Relaxed structures from a DFT study of Bi at the Σ9 (221)[1-10] symmetric tilt grain boundary in bcc Mo

They can include metastable forms and reference structures, such as a clean host or a free molecule. Learned potentials proposed many of the starting structures, and made any amorphous part.

A periodic cell (1 Bi and 143 Mo atoms), relaxed in r2SCAN with the first 21 atoms held:
144
Lattice="6.6838 6.6838 0 -6.6838 6.6838 0 0 0 25.7116" pbc="T T T"
Mo -2.228 5.874 0.525
Mo 2.228 5.874 0.525
Mo 0 12.558 0.525
Mo 0 4.36 0.55
Mo -2.228 11.044 0.55
Mo 2.228 11.044 0.55
Mo -2.228 2.847 0.97
Mo 2.228 2.847 0.97
Mo 0 9.531 0.97
Mo 0 1.44 1.784
Mo -2.228 8.124 1.784
Mo 2.228 8.124 1.784
Mo -2.228 5.255 23.908
Mo 2.228 5.255 23.908
Mo 0 11.939 23.908
Mo -4.456 6.87 24.622
Mo 0 6.87 24.622
Mo 4.456 6.87 24.622
Mo 0 1.664 24.924
Mo -2.228 8.348 24.924
Mo 2.228 8.348 24.924
Mo -4.455 6.616 2.274
Mo 0 6.616 2.272
Mo 4.455 6.616 2.271
Mo -2.227 5.053 2.832
Mo 2.228 5.053 2.833
Mo -0.001 11.736 2.832
Mo 0 3.606 3.242
Mo -2.228 10.29 3.241
Mo 2.228 10.29 3.243
Mo -4.456 8.812 3.796
Mo -0.001 8.812 3.795
Mo 4.457 8.811 3.795
Mo -0.001 0.659 4.356
Mo -2.228 7.343 4.357
Mo 2.226 7.343 4.356
Mo -4.456 5.841 4.859
Mo 0 5.842 4.863
Mo 4.456 5.842 4.863
Mo -2.229 4.351 5.381
Mo 2.228 4.354 5.378
Mo -0.001 11.036 5.381
Mo 0.001 2.87 5.905
Mo -2.229 9.554 5.905
Mo 2.228 9.552 5.902
Mo -4.457 8.072 6.426
Mo -0.002 8.071 6.424
Mo 4.455 8.072 6.423
Mo -2.229 6.584 6.955
Mo 2.228 6.582 6.957
Mo 0.001 13.268 6.955
Mo -4.456 5.097 7.49
Mo 0.005 5.099 7.482
Mo 4.452 5.1 7.482
Mo -2.225 3.609 7.989
Mo 2.228 3.61 7.995
Mo -0.004 10.293 7.989
Mo -0.002 2.135 8.52
Mo -2.227 8.819 8.521
Mo 2.228 8.817 8.513
Mo -4.456 7.332 9.05
Mo -0.003 7.325 9.049
Mo 4.46 7.325 9.05
Mo -2.216 5.842 9.562
Mo 2.228 5.851 9.576
Mo -0.013 12.525 9.562
Mo 0.008 4.374 10.121
Mo -2.238 11.057 10.123
Mo 2.228 11.059 10.085
Mo -2.228 2.879 10.613
Mo 2.227 2.898 10.625
Mo -0.002 9.564 10.612
Mo -0.002 1.465 11.048
Mo -2.225 8.148 11.048
Mo 2.228 8.117 11.031
Mo -4.455 6.589 11.624
Mo -0.007 6.532 11.716
Mo 4.463 6.532 11.717
Mo -2.175 5.073 12.04
Mo -0.052 11.758 12.039
Mo 2.228 5.063 12.07
Mo 0.046 0.775 13.376
Mo -2.139 2.219 13.392
Mo 2.229 2.315 13.401
Mo -2.274 7.457 13.377
Mo 2.227 7.452 13.391
Mo -0.091 8.902 13.391
Bi 2.227 10.601 13.469
Mo 0.03 3.798 13.864
Mo -2.259 10.484 13.865
Mo -2.156 5.222 14.716
Mo 2.228 5.213 14.659
Mo -0.074 11.907 14.714
Mo -0.013 6.731 15.144
Mo 4.468 6.731 15.144
Mo -4.457 6.746 15.187
Mo 0.014 1.611 15.704
Mo -2.244 8.294 15.704
Mo 2.227 8.287 15.729
Mo 2.227 3.057 16.139
Mo -2.22 3.046 16.158
Mo -0.009 9.729 16.156
Mo -4.457 4.543 16.689
Mo 0.023 4.541 16.691
Mo 4.433 4.542 16.691
Mo 2.227 6.028 17.226
Mo -2.215 6.008 17.252
Mo -0.015 12.693 17.251
Mo -4.457 7.515 17.747
Mo -0.012 7.513 17.752
Mo 4.465 7.513 17.752
Mo -0.003 2.323 18.262
Mo -2.227 9.007 18.262
Mo 2.226 9.004 18.273
Mo -2.222 3.808 18.798
Mo 2.228 3.802 18.803
Mo -0.006 10.492 18.798
Mo -4.457 5.29 19.302
Mo 0.008 5.295 19.313
Mo 4.446 5.294 19.313
Mo 0.001 0.103 19.849
Mo -2.231 6.788 19.848
Mo 2.227 6.789 19.846
Mo -4.456 8.271 20.367
Mo -0.002 8.271 20.372
Mo 4.458 8.27 20.371
Mo -0.003 3.083 20.886
Mo -2.227 9.767 20.886
Mo 2.227 9.767 20.883
Mo -2.231 4.561 21.396
Mo 2.227 4.558 21.403
Mo 0.001 11.244 21.396
Mo 0 6.062 21.947
Mo 4.455 6.062 21.947
Mo -4.457 6.061 21.95
Mo 0 0.856 22.454
Mo -2.23 7.54 22.454
Mo 2.228 7.539 22.453
Mo -2.23 2.338 23.022
Mo 2.227 2.34 23.021
Mo 0.001 9.022 23.023
Mo -0.002 3.824 23.503
Mo -2.228 10.508 23.502
Mo 2.228 10.508 23.5

A periodic cell (1 Bi and 143 Mo atoms), relaxed in r2SCAN with the first 21 atoms held:
144
Lattice="6.6838 6.6838 0 -6.6838 6.6838 0 0 0 25.7116" pbc="T T T"
Mo -2.228 5.874 0.525
Mo 2.228 5.874 0.525
Mo 0 12.558 0.525
Mo 0 4.36 0.55
Mo -2.228 11.044 0.55
Mo 2.228 11.044 0.55
Mo -2.228 2.847 0.97
Mo 2.228 2.847 0.97
Mo 0 9.531 0.97
Mo 0 1.44 1.784
Mo -2.228 8.124 1.784
Mo 2.228 8.124 1.784
Mo -2.228 5.255 23.908
Mo 2.228 5.255 23.908
Mo 0 11.939 23.908
Mo -4.456 6.87 24.622
Mo 0 6.87 24.622
Mo 4.456 6.87 24.622
Mo 0 1.664 24.924
Mo -2.228 8.348 24.924
Mo 2.228 8.348 24.924
Mo -4.456 6.558 2.254
Mo 0.001 6.557 2.26
Mo 4.455 6.557 2.262
Mo -2.229 4.97 2.828
Mo 2.228 4.966 2.821
Mo 0.001 11.654 2.828
Mo -0.005 3.524 3.251
Mo -2.225 10.208 3.251
Mo 2.227 10.209 3.253
Mo -4.456 8.696 3.805
Mo -0.002 8.697 3.803
Mo 4.458 8.698 3.803
Mo 0.001 0.527 4.358
Mo -2.229 7.209 4.357
Mo 2.227 7.211 4.359
Mo -4.455 5.687 4.874
Mo 0.011 5.692 4.868
Mo 4.446 5.691 4.867
Mo -2.224 4.185 5.374
Mo 2.227 4.178 5.362
Mo -0.004 10.869 5.374
Mo -0.002 2.689 5.923
Mo -2.226 9.373 5.922
Mo 2.228 9.366 5.914
Mo -4.457 7.874 6.423
Mo -0.007 7.871 6.429
Mo 4.462 7.871 6.43
Mo -2.214 6.349 6.928
Mo -0.013 13.031 6.927
Mo 2.229 6.361 6.96
Mo -4.455 4.863 7.497
Mo 0.026 4.862 7.48
Mo 4.43 4.862 7.479
Mo -2.213 3.343 8.029
Mo 2.229 3.358 8.046
Mo -0.013 10.026 8.027
Mo 0.016 1.893 8.485
Mo -2.243 8.576 8.484
Mo 2.228 8.574 8.471
Mo -4.456 7.039 8.992
Mo -0.01 6.996 9.039
Mo 4.467 6.995 9.04
Mo -2.151 5.502 9.49
Mo -0.076 12.185 9.489
Mo 2.228 5.492 9.57
Mo 0.036 4.017 10.273
Mo -2.261 10.7 10.272
Bi 2.23 10.769 10.554
Mo 0.047 0.961 10.821
Mo -2.116 2.415 10.778
Mo 2.228 2.502 10.764
Mo -2.275 7.647 10.822
Mo 2.227 7.682 10.824
Mo -0.111 9.103 10.775
Mo -2.176 4.982 12.128
Mo 2.233 4.972 12.099
Mo -0.043 11.667 12.127
Mo -0.003 6.398 12.318
Mo 4.463 6.399 12.321
Mo -4.452 6.474 12.487
Mo -0.006 1.304 13.191
Mo 2.235 7.943 13.215
Mo -2.211 7.986 13.191
Mo -2.235 2.704 13.595
Mo 2.234 2.716 13.593
Mo 0.019 9.387 13.592
Mo 0.006 4.176 14.007
Mo -2.226 10.859 14.008
Mo 2.232 10.856 14.079
Mo -2.208 5.637 14.606
Mo 2.232 5.641 14.598
Mo -0.014 12.321 14.606
Mo -4.452 7.093 15.129
Mo 0.003 7.084 15.127
Mo 4.461 7.083 15.128
Mo 0.001 1.88 15.687
Mo -2.22 8.564 15.687
Mo 2.232 8.563 15.699
Mo -2.218 3.345 16.18
Mo 2.232 3.351 16.169
Mo -0.002 10.028 16.179
Mo -4.453 4.823 16.679
Mo 0.007 4.821 16.69
Mo 4.456 4.821 16.691
Mo -2.226 6.287 17.224
Mo 2.231 6.287 17.221
Mo 0.004 12.971 17.223
Mo -4.453 7.756 17.756
Mo 0.002 7.754 17.758
Mo 4.46 7.754 17.758
Mo 0.004 2.547 18.278
Mo -2.228 9.231 18.278
Mo 2.23 9.229 18.279
Mo -2.226 4.018 18.792
Mo 2.231 4.019 18.795
Mo 0.004 10.701 18.793
Mo -4.454 5.488 19.318
Mo 0.002 5.488 19.314
Mo 4.457 5.488 19.314
Mo 0.001 0.271 19.848
Mo -2.225 6.956 19.849
Mo 2.23 6.956 19.848
Mo -4.454 8.421 20.376
Mo 0.001 8.421 20.377
Mo 4.459 8.422 20.376
Mo 0.001 3.215 20.887
Mo -2.226 9.9 20.887
Mo 2.23 9.899 20.888
Mo -2.226 4.677 21.396
Mo 2.229 4.677 21.395
Mo -0.001 11.362 21.396
Mo -4.456 6.153 21.946
Mo 0.001 6.153 21.948
Mo 4.456 6.154 21.948
Mo 0.002 0.933 22.459
Mo -2.228 7.616 22.459
Mo 2.229 7.616 22.459
Mo -2.227 2.398 23.024
Mo 2.229 2.399 23.023
Mo 0.001 9.083 23.024
Mo 0 3.866 23.499
Mo -2.228 10.549 23.5
Mo 2.228 10.549 23.499

A periodic cell (1 Bi and 143 Mo atoms), relaxed in r2SCAN with the first 21 atoms held:
144
Lattice="6.6838 6.6838 0 -6.6838 6.6838 0 0 0 25.7116" pbc="T T T"
Mo -2.228 5.874 0.525
Mo 2.228 5.874 0.525
Mo 0 12.558 0.525
Mo 0 4.36 0.55
Mo -2.228 11.044 0.55
Mo 2.228 11.044 0.55
Mo -2.228 2.847 0.97
Mo 2.228 2.847 0.97
Mo 0 9.531 0.97
Mo 0 1.44 1.784
Mo -2.228 8.124 1.784
Mo 2.228 8.124 1.784
Mo -2.228 5.255 23.908
Mo 2.228 5.255 23.908
Mo 0 11.939 23.908
Mo -4.456 6.87 24.622
Mo 0 6.87 24.622
Mo 4.456 6.87 24.622
Mo 0 1.664 24.924
Mo -2.228 8.348 24.924
Mo 2.228 8.348 24.924
Mo -4.454 6.613 2.262
Mo 0 6.617 2.264
Mo 4.454 6.614 2.263
Mo -2.228 5.051 2.831
Mo 2.228 5.052 2.832
Mo 0.001 11.733 2.831
Mo 0.001 3.608 3.239
Mo -2.227 10.289 3.236
Mo 2.228 10.289 3.236
Mo -4.457 8.812 3.791
Mo -0.001 8.808 3.79
Mo 4.458 8.811 3.792
Mo 0 0.66 4.34
Mo -2.231 7.339 4.349
Mo 2.228 7.339 4.349
Mo -4.458 5.84 4.86
Mo -0.001 5.837 4.858
Mo 4.458 5.841 4.859
Mo -2.232 4.347 5.371
Mo 2.23 4.348 5.372
Mo -0.001 11.03 5.372
Mo 0 2.866 5.904
Mo -2.232 9.547 5.898
Mo 2.232 9.546 5.898
Mo -4.463 8.067 6.416
Mo -0.001 8.061 6.414
Mo 4.46 8.067 6.416
Mo -2.231 6.575 6.956
Mo 2.231 6.574 6.956
Mo 0 13.262 6.955
Mo -4.453 5.091 7.484
Mo 0 5.088 7.473
Mo 4.455 5.091 7.485
Mo -2.234 3.61 7.999
Mo 2.233 3.609 7.999
Mo 0 10.277 7.959
Mo -0.001 2.145 8.518
Mo -2.244 8.8 8.493
Mo 2.242 8.8 8.493
Mo -4.46 7.337 9.044
Mo 0 7.275 9.028
Mo 4.459 7.338 9.044
Mo 0 12.566 9.5
Mo -2.228 5.841 9.572
Mo 2.227 5.84 9.572
Mo -2.226 11.049 10.091
Mo 2.223 11.048 10.092
Mo -0.001 4.364 10.16
Mo -0.001 9.426 10.482
Mo -2.248 2.91 10.618
Mo 2.245 2.909 10.618
Mo 0 1.524 11.044
Mo -2.232 8.128 11.036
Mo 2.234 8.129 11.037
Mo 0 6.495 11.746
Mo -4.401 6.641 11.684
Mo 4.399 6.643 11.683
Mo -2.264 5.04 12.096
Mo 2.263 5.04 12.095
Bi -0.001 11.559 12.133
Mo -0.001 0.808 13.355
Mo -2.218 2.321 13.426
Mo 2.217 2.321 13.425
Mo -2.217 7.463 13.381
Mo 2.216 7.462 13.381
Mo 0 8.928 13.437
Mo -0.001 3.822 13.846
Mo -2.302 10.47 13.993
Mo 2.302 10.47 13.994
Mo -2.211 5.226 14.683
Mo 2.21 5.227 14.683
Mo 0 11.918 14.786
Mo -4.438 6.751 15.142
Mo 4.437 6.752 15.142
Mo -0.001 6.753 15.162
Mo -0.001 1.62 15.685
Mo -2.233 8.306 15.713
Mo 2.231 8.306 15.714
Mo -2.211 3.059 16.143
Mo 2.209 3.059 16.143
Mo -0.001 9.738 16.175
Mo -4.447 4.548 16.697
Mo 0 4.542 16.694
Mo 4.447 4.548 16.698
Mo -2.228 6.021 17.25
Mo 2.225 6.021 17.249
Mo -0.001 12.721 17.271
Mo -4.457 7.524 17.752
Mo 0 7.521 17.76
Mo 4.455 7.524 17.752
Mo -0.002 2.33 18.274
Mo -2.234 9.016 18.275
Mo 2.231 9.017 18.275
Mo -2.228 3.818 18.8
Mo 2.227 3.817 18.799
Mo 0 10.499 18.807
Mo -4.457 5.305 19.322
Mo -0.001 5.302 19.32
Mo 4.454 5.304 19.322
Mo -0.001 0.111 19.857
Mo -2.23 6.795 19.854
Mo 2.229 6.794 19.854
Mo -4.455 8.279 20.377
Mo 0 8.277 20.376
Mo 4.456 8.278 20.376
Mo 0 3.09 20.884
Mo -2.229 9.773 20.888
Mo 2.228 9.773 20.889
Mo -2.227 4.564 21.405
Mo 2.226 4.564 21.406
Mo -0.001 11.249 21.408
Mo -4.456 6.065 21.949
Mo -0.001 6.066 21.948
Mo 4.454 6.064 21.949
Mo -0.001 0.861 22.458
Mo -2.229 7.544 22.458
Mo 2.227 7.544 22.458
Mo -2.228 2.342 23.021
Mo 2.227 2.342 23.023
Mo 0 9.024 23.023
Mo -0.001 3.825 23.506
Mo -2.229 10.51 23.504
Mo 2.228 10.51 23.504

A periodic cell (1 Bi and 143 Mo atoms), relaxed in r2SCAN with the first 21 atoms held:
144
Lattice="6.6838 6.6838 0 -6.6838 6.6838 0 0 0 25.7116" pbc="T T T"
Mo -2.228 5.874 0.525
Mo 2.228 5.874 0.525
Mo 0 12.558 0.525
Mo 0 4.36 0.55
Mo -2.228 11.044 0.55
Mo 2.228 11.044 0.55
Mo -2.228 2.847 0.97
Mo 2.228 2.847 0.97
Mo 0 9.531 0.97
Mo 0 1.44 1.784
Mo -2.228 8.124 1.784
Mo 2.228 8.124 1.784
Mo -2.228 5.255 23.908
Mo 2.228 5.255 23.908
Mo 0 11.939 23.908
Mo -4.456 6.87 24.622
Mo 0 6.87 24.622
Mo 4.456 6.87 24.622
Mo 0 1.664 24.924
Mo -2.228 8.348 24.924
Mo 2.228 8.348 24.924
Mo -4.456 6.608 2.273
Mo 0 6.612 2.272
Mo 4.457 6.61 2.273
Mo -2.229 5.043 2.83
Mo 2.228 5.047 2.831
Mo 0.002 11.727 2.83
Mo 0.001 3.599 3.246
Mo -2.227 10.283 3.246
Mo 2.228 10.28 3.245
Mo -4.455 8.802 3.79
Mo 0 8.8 3.797
Mo 4.457 8.8 3.797
Mo 0.001 0.646 4.36
Mo -2.228 7.33 4.36
Mo 2.228 7.328 4.358
Mo -4.455 5.828 4.868
Mo -0.002 5.825 4.863
Mo 4.458 5.825 4.863
Mo -2.228 4.334 5.379
Mo 2.228 4.335 5.38
Mo 0 11.018 5.379
Mo 0.005 2.849 5.908
Mo -2.232 9.533 5.908
Mo 2.229 9.535 5.91
Mo -4.456 8.048 6.429
Mo 0.006 8.053 6.427
Mo 4.45 8.053 6.428
Mo -2.222 6.558 6.959
Mo 2.228 6.554 6.957
Mo -0.004 13.241 6.959
Mo -4.455 5.067 7.486
Mo -0.001 5.08 7.486
Mo 4.46 5.08 7.485
Mo -2.216 3.581 7.993
Mo 2.228 3.589 7.999
Mo -0.01 10.264 7.993
Mo -0.007 2.111 8.505
Mo -2.22 8.795 8.505
Mo 2.229 8.793 8.526
Mo -4.455 7.315 9.036
Mo 0.012 7.296 9.063
Mo 4.445 7.295 9.063
Mo -2.222 5.817 9.56
Mo 2.229 5.811 9.578
Mo -0.004 12.502 9.559
Mo 0.019 4.33 10.128
Mo -2.246 11.013 10.127
Mo 2.229 10.991 10.073
Mo -2.224 2.846 10.618
Mo 2.228 2.856 10.614
Mo -0.003 9.53 10.616
Mo -0.042 1.455 11.006
Mo -2.184 8.139 11.007
Mo 2.23 8.124 11.058
Mo 0.025 6.477 11.745
Mo 4.435 6.473 11.745
Bi -4.454 6.465 11.975
Mo -2.094 4.973 12.092
Mo 2.229 5.027 12.069
Mo -0.128 11.656 12.092
Mo -0.045 0.821 13.391
Mo -2.228 2.317 13.425
Mo 2.227 2.372 13.448
Mo -2.182 7.505 13.392
Mo 2.229 7.47 13.384
Mo -0.001 8.999 13.424
Mo -0.008 3.85 13.831
Mo -2.227 10.533 13.828
Mo 2.226 10.477 13.959
Mo -2.257 5.238 14.696
Mo 2.226 5.245 14.662
Mo 0.026 11.921 14.695
Mo -0.003 6.746 15.143
Mo 4.458 6.747 15.144
Mo -4.457 6.791 15.208
Mo -0.009 1.633 15.715
Mo -2.221 8.317 15.716
Mo 2.226 8.326 15.696
Mo -2.216 3.074 16.136
Mo 2.227 3.091 16.113
Mo -0.015 9.758 16.136
Mo -4.457 4.559 16.705
Mo -0.002 4.565 16.677
Mo 4.455 4.565 16.677
Mo 2.227 6.034 17.238
Mo -2.222 6.033 17.251
Mo -0.009 12.717 17.25
Mo -4.457 7.535 17.747
Mo 0.003 7.534 17.748
Mo 4.45 7.535 17.748
Mo 0.003 2.346 18.265
Mo -2.235 9.03 18.264
Mo 2.226 9.025 18.259
Mo -2.228 3.827 18.798
Mo 2.227 3.83 18.788
Mo -0.003 10.51 18.797
Mo -4.457 5.31 19.317
Mo 0 5.312 19.313
Mo 4.453 5.312 19.314
Mo -0.002 0.121 19.847
Mo -2.228 6.805 19.847
Mo 2.227 6.804 19.847
Mo -4.456 8.286 20.376
Mo 0 8.286 20.366
Mo 4.455 8.286 20.366
Mo 0 3.096 20.884
Mo -2.231 9.78 20.884
Mo 2.228 9.778 20.886
Mo -2.229 4.57 21.401
Mo 2.228 4.573 21.398
Mo -0.002 11.253 21.401
Mo -4.457 6.07 21.946
Mo -0.001 6.071 21.945
Mo 4.455 6.071 21.946
Mo -0.003 0.863 22.456
Mo -2.227 7.547 22.456
Mo 2.227 7.548 22.454
Mo -2.228 2.344 23.021
Mo 2.227 2.345 23.02
Mo 0 9.028 23.021
Mo 0.001 3.829 23.501
Mo -2.229 10.512 23.501
Mo 2.226 10.512 23.503

A periodic cell (1 Bi and 144 Mo atoms), relaxed in r2SCAN with the first 21 atoms held:
145
Lattice="6.6838 6.6838 0 -6.6838 6.6838 0 0 0 25.7116" pbc="T T T"
Mo -2.228 5.874 0.525
Mo 2.228 5.874 0.525
Mo 0 12.558 0.525
Mo 0 4.36 0.55
Mo -2.228 11.044 0.55
Mo 2.228 11.044 0.55
Mo -2.228 2.847 0.97
Mo 2.228 2.847 0.97
Mo 0 9.531 0.97
Mo 0 1.44 1.784
Mo -2.228 8.124 1.784
Mo 2.228 8.124 1.784
Mo -2.228 5.255 23.908
Mo 2.228 5.255 23.908
Mo 0 11.939 23.908
Mo -4.456 6.87 24.622
Mo 0 6.87 24.622
Mo 4.456 6.87 24.622
Mo 0 1.664 24.924
Mo -2.228 8.348 24.924
Mo 2.228 8.348 24.924
Mo -4.456 6.607 2.248
Mo 0.001 6.607 2.253
Mo 4.456 6.606 2.253
Mo -2.229 5.037 2.816
Mo 2.227 5.039 2.817
Mo 0.001 11.721 2.817
Mo 0.002 3.594 3.229
Mo -2.231 10.278 3.228
Mo 2.227 10.276 3.221
Mo -4.456 8.797 3.766
Mo -0.002 8.793 3.774
Mo 4.46 8.793 3.774
Mo 0 0.636 4.335
Mo -2.228 7.32 4.335
Mo 2.227 7.318 4.333
Mo -4.456 5.821 4.831
Mo -0.002 5.812 4.833
Mo 4.457 5.814 4.833
Mo -2.226 4.32 5.34
Mo -0.003 11.005 5.341
Mo 2.228 4.325 5.354
Mo 0.011 2.837 5.878
Mo -2.239 9.521 5.877
Mo 2.227 9.521 5.861
Mo -4.456 8.039 6.388
Mo -0.002 8.032 6.39
Mo 4.456 8.032 6.391
Mo -2.218 6.546 6.917
Mo 2.227 6.529 6.914
Mo -0.01 13.23 6.916
Mo -4.455 5.071 7.405
Mo -0.005 5.054 7.45
Mo 4.462 5.053 7.449
Mo -2.205 3.562 7.939
Mo -0.023 10.246 7.938
Mo 2.228 3.575 7.974
Mo 2.228 8.763 8.43
Mo 0.01 2.086 8.462
Mo -2.239 8.771 8.463
Mo -4.456 7.298 8.989
Mo 0.004 7.263 9.012
Mo 4.451 7.263 9.011
Mo -2.206 5.807 9.527
Mo 2.228 5.752 9.531
Mo -0.022 12.491 9.525
Mo 2.227 11.02 9.858
Mo 0.011 4.313 10.106
Mo -2.239 10.999 10.106
Mo -2.171 2.791 10.519
Mo -0.057 9.475 10.519
Mo 2.227 2.832 10.586
Mo 2.228 7.944 10.914
Mo -0.058 1.445 10.992
Mo -2.171 8.13 10.992
Mo 0.032 6.443 11.763
Mo 4.427 6.439 11.763
Bi -4.455 6.527 11.887
Mo -2.13 4.936 12.104
Mo 2.228 5.002 12.068
Mo 2.229 10.137 12.148
Mo -0.095 11.62 12.105
Mo -0.007 0.829 13.406
Mo -2.219 7.51 13.406
Mo 2.23 7.612 13.383
Mo -2.148 2.317 13.494
Mo 2.229 2.397 13.466
Mo -0.078 8.998 13.494
Mo -0.01 3.874 13.885
Mo -2.221 10.557 13.888
Mo 2.228 10.611 14.436
Mo 2.228 5.313 14.65
Mo -2.196 5.307 14.767
Mo -0.033 11.99 14.765
Mo 0.009 6.793 15.179
Mo 4.449 6.797 15.179
Mo -4.457 6.83 15.268
Mo 0.01 1.656 15.745
Mo -2.238 8.34 15.744
Mo 2.228 8.314 15.779
Mo 2.228 3.132 16.136
Mo -2.18 3.096 16.214
Mo -0.048 9.78 16.213
Mo 0.019 4.588 16.72
Mo 4.436 4.589 16.721
Mo -4.456 4.603 16.854
Mo -2.208 6.067 17.304
Mo 2.228 6.052 17.269
Mo -0.021 12.75 17.304
Mo -4.456 7.569 17.795
Mo -0.001 7.558 17.79
Mo 4.456 7.558 17.79
Mo 0.017 2.368 18.303
Mo 2.227 9.043 18.326
Mo -2.246 9.051 18.302
Mo -2.212 3.846 18.849
Mo 2.228 3.853 18.826
Mo -0.015 10.529 18.848
Mo 0.004 5.329 19.347
Mo 4.45 5.328 19.347
Mo -4.457 5.339 19.375
Mo -0.004 0.141 19.884
Mo -2.225 6.826 19.884
Mo 2.227 6.819 19.878
Mo -4.456 8.305 20.411
Mo -0.004 8.301 20.399
Mo 4.459 8.301 20.398
Mo 0.006 3.109 20.913
Mo -2.234 9.794 20.912
Mo 2.228 9.791 20.918
Mo -2.226 4.581 21.427
Mo 2.228 4.585 21.418
Mo -0.004 11.264 21.427
Mo -4.456 6.082 21.971
Mo 0.001 6.081 21.969
Mo 4.454 6.081 21.968
Mo -0.003 0.872 22.474
Mo -2.225 7.556 22.474
Mo 2.228 7.556 22.47
Mo -2.228 2.352 23.038
Mo 2.229 2.353 23.043
Mo 0.001 9.036 23.04
Mo 0.001 3.833 23.518
Mo -2.23 10.517 23.517
Mo 2.227 10.514 23.519

A periodic cell (1 Bi and 143 Mo atoms), relaxed in r2SCAN with the first 21 atoms held:
144
Lattice="6.6838 6.6838 0 -6.6838 6.6838 0 0 0 25.7116" pbc="T T T"
Mo -2.228 5.874 0.525
Mo 2.228 5.874 0.525
Mo 0 12.558 0.525
Mo 0 4.36 0.55
Mo -2.228 11.044 0.55
Mo 2.228 11.044 0.55
Mo -2.228 2.847 0.97
Mo 2.228 2.847 0.97
Mo 0 9.531 0.97
Mo 0 1.44 1.784
Mo -2.228 8.124 1.784
Mo 2.228 8.124 1.784
Mo -2.228 5.255 23.908
Mo 2.228 5.255 23.908
Mo 0 11.939 23.908
Mo -4.456 6.87 24.622
Mo 0 6.87 24.622
Mo 4.456 6.87 24.622
Mo 0 1.664 24.924
Mo -2.228 8.348 24.924
Mo 2.228 8.348 24.924
Mo -4.457 6.626 2.267
Mo -0.001 6.625 2.268
Mo 4.455 6.627 2.266
Mo -2.23 5.065 2.835
Mo 2.229 5.066 2.836
Mo 0 11.75 2.835
Mo 0 3.618 3.234
Mo -2.23 10.303 3.236
Mo 2.229 10.302 3.237
Mo -4.458 8.828 3.792
Mo -0.001 8.828 3.793
Mo 4.457 8.827 3.792
Mo -0.001 0.681 4.35
Mo -2.228 7.364 4.35
Mo 2.225 7.364 4.35
Mo -4.456 5.864 4.86
Mo -0.001 5.863 4.858
Mo 4.456 5.863 4.859
Mo -2.225 4.376 5.37
Mo 2.223 4.375 5.37
Mo -0.001 11.057 5.366
Mo -0.001 2.899 5.904
Mo -2.231 9.58 5.897
Mo 2.228 9.58 5.897
Mo -4.455 8.103 6.418
Mo -0.002 8.099 6.421
Mo 4.451 8.104 6.417
Mo -2.229 6.614 6.946
Mo 2.226 6.614 6.945
Mo -0.001 13.303 6.942
Mo -4.459 5.133 7.467
Mo 0 5.13 7.473
Mo 4.459 5.134 7.467
Mo -2.232 3.649 7.99
Mo 2.23 3.649 7.99
Mo -0.002 10.333 7.982
Mo -0.001 2.172 8.508
Mo -2.234 8.857 8.518
Mo 2.231 8.856 8.518
Mo -4.452 7.368 9.039
Mo -0.001 7.371 9.04
Mo 4.449 7.368 9.04
Mo -2.223 5.872 9.547
Mo 2.222 5.871 9.548
Mo -0.001 12.583 9.528
Mo -0.002 4.398 10.107
Mo -2.229 11.093 10.091
Mo 2.226 11.093 10.09
Mo -2.212 2.924 10.63
Mo 2.208 2.924 10.631
Mo -0.001 9.606 10.612
Mo -0.001 1.515 11.087
Mo -2.222 8.179 11.066
Mo 2.219 8.18 11.067
Mo -4.426 6.634 11.658
Mo -0.001 6.6 11.675
Mo 4.423 6.634 11.66
Mo -0.002 11.808 11.989
Mo -2.222 5.11 12.065
Mo 2.217 5.109 12.067
Mo -2.299 10.395 12.793
Mo 2.297 10.396 12.795
Mo -0.003 8.914 13.334
Mo -0.001 0.781 13.42
Mo -2.197 2.281 13.362
Mo 2.197 2.277 13.361
Mo -2.214 7.417 13.42
Mo 2.211 7.419 13.419
Mo 0.001 3.818 13.796
Mo -2.258 5.137 14.661
Mo 2.264 5.138 14.659
Bi 0.005 11.618 14.656
Mo 0.001 6.668 15.105
Mo -4.422 6.756 15.136
Mo 4.425 6.754 15.135
Mo 0 1.618 15.731
Mo -2.249 8.266 15.732
Mo 2.248 8.266 15.732
Mo -2.242 3.042 16.142
Mo 2.244 3.043 16.141
Mo 0 9.545 16.318
Mo -4.453 4.508 16.696
Mo 0.002 4.507 16.654
Mo 4.457 4.509 16.694
Mo -2.224 5.992 17.225
Mo 2.224 5.992 17.224
Mo -0.001 12.71 17.303
Mo 0 7.434 17.784
Mo -4.461 7.499 17.755
Mo 4.462 7.499 17.754
Mo 0.001 2.311 18.265
Mo -2.248 8.966 18.296
Mo 2.247 8.966 18.296
Mo -2.23 3.781 18.79
Mo 2.232 3.781 18.79
Mo 0.001 10.452 18.833
Mo -4.448 5.267 19.305
Mo 0.001 5.261 19.317
Mo 4.446 5.266 19.306
Mo 0 0.076 19.844
Mo -2.232 6.759 19.849
Mo 2.231 6.76 19.849
Mo -4.463 8.249 20.375
Mo 0.001 8.244 20.381
Mo 4.465 8.248 20.374
Mo 0 3.063 20.88
Mo -2.232 9.745 20.888
Mo 2.232 9.746 20.887
Mo -2.232 4.541 21.4
Mo 2.232 4.541 21.402
Mo 0 11.226 21.399
Mo -4.458 6.048 21.95
Mo 4.458 6.047 21.949
Mo 0 6.045 21.951
Mo 0 0.846 22.46
Mo -2.229 7.526 22.454
Mo 2.23 7.527 22.453
Mo -2.228 2.331 23.021
Mo 2.226 2.332 23.023
Mo 0.001 9.013 23.025
Mo -0.002 3.82 23.502
Mo -2.227 10.501 23.506
Mo 2.226 10.501 23.506
